Calculated properties

compound  case  functional  configuration coordinate displacement ΔQ for the +1/0 transition [amu^½ Å]  ΔR_max between charge states +1 and 0 [Å]
c-Si  nearest-neighbor N_i–C_Si pair, μ_tot(q = +1) = 0 μB, μ_tot(q = 0) = 1 μB  HISS  1.70  0.29